Computed values

r²SCAN predicts that an O atom (bonded to 2 Ga and 1 Zn; to 2 Ga and 2 Zn without the defect; 3.10 Å from the defect) at an O vacancy (charge +2; the missing O was bonded to 2 Ga and 1 Zn; nearest metals Ga at 2.0 Å, Ga at 2.1 Å, Zn at 2.5 Å, Ga at 3.6 Å and Zn at 3.7 Å) in amorphous oxide of Ga and Zn in the atomic ratio 5:1 (remark: not checked against measurements; a learned potential made the glass; without the cell's charged background, about 0.2 eV higher per unit of positive charge; with the core hole its sign may differ) has an O 1s binding energy shift in the initial-state approximation, relative to the O mean in the pristine film of -0.27 eV and an initial-state ΔBE(O 1s) vs. the same atom without the defect of 0.33 eV.
r²SCAN predicts that an O atom (bonded to 1 Ga and 2 Zn; 2.97 Å from the defect) at an O vacancy holding one H (charge -1; as H on metal; the missing O was bonded to 2 Ga and 1 Zn; nearest metals Ga at 1.4 Å, Ga at 2.0 Å, Zn at 2.0 Å, Ga at 3.3 Å and Ga at 3.5 Å) in amorphous oxide of Ga and Zn in the atomic ratio 1:1 (remark: not checked against measurements; a learned potential made the glass; metals trap two of the electrons; includes a lasting rearrangement of the glass; without the cell's charged background, about 0.2 eV higher per unit of positive charge; with the core hole its sign may differ) has an O 1s binding energy shift in the initial-state approximation, relative to the O mean in the pristine film of -0.33 eV and an initial-state ΔBE(O 1s) vs. the same atom without the defect of 0.03 eV.
r²SCAN gives an O atom (bonded to 2 In and 2 Ga; 2.72 Å from the defect) at an O vacancy with one H 3.2 Å away (charge -1; as H on metal; the missing O was bonded to 1 In, 1 Ga and 2 Zn; the metals nearest to the vacant site are Ga at 1.5 Å, In at 1.9 Å, Zn at 2.2 Å, In at 3.0 Å and In at 3.6 Å) in amorphous In-Ga-Zn oxide (In:Ga:Zn = 2:1:2) (remark: not checked against measurements; a learned potential made the glass; metals trap two of the electrons, and in HSE06 such forms are almost never as stable as charge +1; without the cell's charged background, about 0.2 eV higher per unit of positive charge; with the core hole its sign may differ) an O 1s binding energy shift in the initial-state approximation, relative to the O mean in the pristine film of 0.13 eV and an initial-state ΔBE(O 1s) vs. the same atom without the defect of 0.04 eV.
r²SCAN gives an O vacancy holding one H (charge -1; with two electrons trapped on metals) in amorphous InGaZnO4 of low density (4.75 g/cm³) (remark: not checked against measurements; a learned potential made the glass; without the cell's charged background, about 0.2 eV higher per unit of positive charge; with the core hole its sign may differ; most sites may ionize in a larger cell; some sites aren't minima in HSE06; some sites include a lasting rearrangement of the glass; most sites are probably less stable than at charge +1) an initial-state O 1s binding energy shift (averaged over O atoms within 4 Å of the defect, relative to the same atoms in the defect-free structure, mean of 26 sites) of -0.13 eV, a ΔBE(O 1s) (initial state, with defect minus without for the same atoms, mean over O at r ≤ 4 Å from the defect, min over 26 sites) of -0.39 eV and an initial-state O 1s binding energy shift (averaged over O atoms within 4 Å of the defect, relative to the same atoms in the defect-free structure, maximum of 26 sites) of 0.17 eV.
r²SCAN predicts that an O atom (bonded to 3 Ga; 3.67 Å from the defect) at interstitial H (charge -1; as H on metal; nearest metals Ga at 1.6 Å, Zn at 1.8 Å, Ga at 3.0 Å, Ga at 3.1 Å and Ga at 3.2 Å) in amorphous Ga-Zn oxide (Ga:Zn = 2:1) (remark: not checked against measurements; a learned potential made the glass; usually not the lowest form at this charge; includes a lasting rearrangement of the glass; without the cell's charged background, about 0.2 eV higher per unit of positive charge; with the core hole its sign may differ) has an O 1s binding energy shift in the initial-state approximation, relative to the O mean in the pristine film of 0.23 eV and an initial-state ΔBE(O 1s) vs. the same atom without the defect of 0.01 eV.
r²SCAN gives an O atom (bonded to 3 Ga; to 4 Ga without the defect; 3.60 Å from the defect) at interstitial H (charge -1; as a hydroxyl; nearest metals Ga at 2.5 Å, Zn at 2.5 Å, Ga at 2.5 Å, Ga at 2.5 Å and Ga at 2.7 Å) in a-InGaZnO (In:Ga:Zn = 1:4:1) (remark: not checked against measurements; a learned potential made the glass; metals trap two of the electrons, and in HSE06 such forms are almost never as stable as charge +1; includes a lasting rearrangement of the glass; without the cell's charged background, about 0.2 eV higher per unit of positive charge; with the core hole its sign may differ) an O 1s binding energy shift in the initial-state approximation, relative to the O mean in the pristine film of 0.10 eV and an initial-state ΔBE(O 1s) vs. the same atom without the defect of 0.05 eV.
r²SCAN gives an O atom (of a hydroxyl; neighbours Zn at 1.93 Å (which has 4 O), Zn at 1.97 Å (4 O); H at 0.982 Å; 0.98 Å from the defect) at interstitial H (charge +1; as a hydroxyl; nearest metals Zn at 2.4 Å, Zn at 2.6 Å, Zn at 2.6 Å, Zn at 2.8 Å and Zn at 2.9 Å) in amorphous oxide of In and Zn in the atomic ratio 1:5 (remark: not checked against measurements; a learned potential made the glass; includes a lasting rearrangement of the glass; without the cell's charged background, about 0.2 eV higher per unit of positive charge; with the core hole its sign may differ) an O 1s binding energy shift in the initial-state approximation, relative to the O mean in the pristine film of 0.01 eV and an initial-state ΔBE(O 1s) vs. the same atom without the defect of -0.11 eV.
r²SCAN gives an O atom (bonded to 3 In and 1 Ga; 2.61 Å from the defect) at an O vacancy (charge +2; the missing O was bonded to 3 In and 1 Ga; nearest metals In at 2.1 Å, Ga at 2.2 Å, In at 2.3 Å, In at 2.6 Å and Ga at 3.4 Å) in amorphous oxide of In and Ga in the atomic ratio 1:1 (remark: not checked against measurements; a learned potential made the glass; without the cell's charged background, about 0.2 eV higher per unit of positive charge; with the core hole its sign may differ) an O 1s binding energy shift in the initial-state approximation, relative to the O mean in the pristine film of 0.50 eV and an initial-state ΔBE(O 1s) vs. the same atom without the defect of 0.40 eV.
r²SCAN predicts that an O atom (bonded to 1 In, 1 Ga and 1 Zn; 3.57 Å from the defect) at interstitial H (charge +1; as a hydroxyl; nearest metals In at 2.5 Å, Zn at 2.5 Å, Zn at 2.8 Å, In at 2.9 Å and In at 3.0 Å) in a-InGaZnO (In:Ga:Zn = 3:2:1) (remark: not checked against measurements; a learned potential made the glass; without the cell's charged background, about 0.2 eV higher per unit of positive charge; with the core hole its sign may differ) has an O 1s binding energy shift in the initial-state approximation, relative to the O mean in the pristine film of -0.41 eV and an initial-state ΔBE(O 1s) vs. the same atom without the defect of 0.04 eV.
r²SCAN predicts that an O atom (neighbours Ga at 1.85 Å (which has 4 O), Ga at 1.93 Å (5 O), Ga at 1.93 Å (5 O); 3.09 Å from the defect) at an O vacancy (charge 0; the missing O was bonded to 3 Ga; nearest metals Ga at 1.6 Å, Ga at 1.7 Å, Ga at 2.3 Å, Ga at 2.9 Å and Ga at 3.1 Å) in amorphous oxide of In and Ga in the atomic ratio 1:2 (remark: not checked against measurements; a learned potential made the glass; with the core hole its sign may differ) has an O 1s binding energy shift in the initial-state approximation, relative to the O mean in the pristine film of 0.04 eV and an initial-state ΔBE(O 1s) vs. the same atom without the defect of 0.30 eV.
r²SCAN predicts that an O atom (bonded to 1 In and 3 Zn; 2.80 Å from the defect) at interstitial H (charge -1; as H on metal; nearest metals Zn at 1.6 Å, In at 1.9 Å, Zn at 2.4 Å, Zn at 2.5 Å and Ga at 2.9 Å) in a-InGaZnO (In:Ga:Zn = 2:1:3) (remark: not checked against measurements; a learned potential made the glass; usually not the lowest form at this charge; without the cell's charged background, about 0.2 eV higher per unit of positive charge; with the core hole its sign may differ) has an O 1s binding energy shift in the initial-state approximation, relative to the O mean in the pristine film of -0.72 eV and an initial-state ΔBE(O 1s) vs. the same atom without the defect of -0.06 eV.
r²SCAN predicts that an O atom (bonded to 2 In and 1 Zn; to 2 In and 2 Zn without the defect; 3.46 Å from the defect) at interstitial H (charge -1; as a hydroxyl; nearest metals Zn at 2.4 Å, In at 2.5 Å, Zn at 2.6 Å, In at 2.8 Å and In at 3.1 Å) in amorphous oxide of In and Zn in the atomic ratio 2:1 (remark: not checked against measurements; a learned potential made the glass; metals trap two of the electrons, and in HSE06 such forms are almost never as stable as charge +1; includes a lasting rearrangement of the glass; without the cell's charged background, about 0.2 eV higher per unit of positive charge; with the core hole its sign may differ) has an O 1s binding energy shift in the initial-state approximation, relative to the O mean in the pristine film of -0.19 eV and an initial-state ΔBE(O 1s) vs. the same atom without the defect of -0.06 eV.
r²SCAN gives an O atom (bonded to 1 In, 1 Ga and 1 Zn; 2.89 Å from the defect) at an O vacancy holding two H (charge 0; as two H on metals; the missing O was bonded to 1 In and 2 Ga; nearest metals In at 1.9 Å, Ga at 2.0 Å, Ga at 2.5 Å, Ga at 3.2 Å and Ga at 3.6 Å) in a-InGaZnO (In:Ga:Zn = 2:3:1) (remark: not checked against measurements; a learned potential made the glass; includes a lasting rearrangement of the glass; with the core hole its sign may differ) an O 1s binding energy shift in the initial-state approximation, relative to the O mean in the pristine film of 0.08 eV and an initial-state ΔBE(O 1s) vs. the same atom without the defect of 0.25 eV.
r²SCAN gives an O atom (bonded to 1 In, 1 Ga and 1 Zn; 3.85 Å from the defect) at interstitial H (charge -1; as a hydroxyl; nearest metals Ga at 2.4 Å, Zn at 2.6 Å, In at 3.0 Å, Ga at 3.1 Å and Ga at 3.5 Å) in a-InGaZnO (In:Ga:Zn = 1:2:1) (remark: not checked against measurements; a learned potential made the glass; it may ionize in a larger cell; metals trap two of the electrons, and in HSE06 such forms are almost never as stable as charge +1; without the cell's charged background, about 0.2 eV higher per unit of positive charge; with the core hole its sign may differ) an O 1s binding energy shift in the initial-state approximation, relative to the O mean in the pristine film of -0.37 eV and an initial-state ΔBE(O 1s) vs. the same atom without the defect of 0.09 eV.
r²SCAN predicts that an O atom (bonded to 2 In and 2 Zn; 3.74 Å from the defect) at an O vacancy with one H 2.3 Å away (charge -1; as H on metal; the missing O was bonded to 1 In and 3 Zn; the metals nearest to the vacant site are In at 1.5 Å, Zn at 1.7 Å, Zn at 1.9 Å, Zn at 2.4 Å and Zn at 3.4 Å) in amorphous oxide of In and Zn in the atomic ratio 1:1 (remark: not checked against measurements; a learned potential made the glass; it may ionize in a larger cell; metals trap two of the electrons, and in HSE06 such forms are almost never as stable as charge +1; without the cell's charged background, about 0.2 eV higher per unit of positive charge; with the core hole its sign may differ) has an O 1s binding energy shift in the initial-state approximation, relative to the O mean in the pristine film of 0.06 eV and an initial-state ΔBE(O 1s) vs. the same atom without the defect of -0.03 eV.
r²SCAN predicts that an O atom (bonded to 4 Zn; 3.23 Å from the defect) at an O vacancy (charge 0; the missing O was bonded to 1 In and 3 Zn; nearest metals In at 1.7 Å, Zn at 1.8 Å, Zn at 2.1 Å, Zn at 2.5 Å and In at 3.3 Å) in amorphous In-Zn oxide (In:Zn = 1:3) (remark: not checked against measurements; a learned potential made the glass; it may ionize in a larger cell; with the core hole its sign may differ) has an O 1s binding energy shift in the initial-state approximation, relative to the O mean in the pristine film of 0.17 eV and an initial-state ΔBE(O 1s) vs. the same atom without the defect of 0.17 eV.
r²SCAN gives an O atom (bonded to 3 In; 3.62 Å from the defect) at interstitial H (charge -1; as a hydroxyl; nearest metals In at 2.5 Å, In at 2.7 Å, In at 2.8 Å, Ga at 2.8 Å and Ga at 2.9 Å) in a-InGaZnO (In:Ga:Zn = 10:1:1) (remark: not checked against measurements; a learned potential made the glass; it may ionize in a larger cell; metals trap two of the electrons, and in HSE06 such forms are almost never as stable as charge +1; without the cell's charged background, about 0.2 eV higher per unit of positive charge; with the core hole its sign may differ) an O 1s binding energy shift in the initial-state approximation, relative to the O mean in the pristine film of -0.63 eV and an initial-state ΔBE(O 1s) vs. the same atom without the defect of 0.35 eV.